DFT results

RPBE//rev-vdW-DF2 run on SiF₄* → SiF₃* + F* on Si-terminated Mo₃Si(110) with 14.8 F nm⁻² preadsorbed, 1.35 nm² cell (remark: the surface itself rearranges; the layer rearranges into a lower form than its reference; the layer has a lower arrangement that the search missed; the barrier may be too high, as the path starts above the reactants' lowest state; counts from the reactant's rearranged layer; the top may be too high, as its layer is in a higher form than the reactant's; may include a further rebuilding of the surface) finished: activation barrier from the adsorbed reactant = 3.57 eV
r2SCAN+rVV10//rev-vdW-DF2 run on dissociation of adsorbed CH₃CH₂I to adsorbed C₂H₅ and I on Ru(0001) with 2.5 preadsorbed acetylacetonate ligands per nm², 1.59 nm² cell, acac: acetylacetonate (remark: the same calculation in rev-vdW-DF2 missed its lab check on clean surfaces' barriers) finished: activation barrier from the adsorbed reactant = 0.22 eV, reverse activation barrier from the separately adsorbed products = 1.07 eV